Computed values

Q: What does r²SCAN give for the W vacancy on Si-terminated C11b WSi$_2$(112) (most stable rearrangement of the surface atoms found with 1×1 periodicity) (remark: this method missed its lab check on pure metals' adatoms; its lowest form is Si vacancy plus W vacancy plus Si adatom; a lower path may exist; may depend on the cell's size; this form of the face wouldn't be stable in equilibrium; may not be converged with the cell's size)?
A: The total activation energy of diffusion (E$_{form}$ + E$_{mig}$) in the [11$\bar{1}$] direction, stoichiometric crystal at 300 °C is 5.84 eV and the ΔE$_f$ + ΔE$_m$ for diffusive transport perpendicular to [11$\bar{1}$], stoichiometric crystal at 300 °C is 5.78 eV.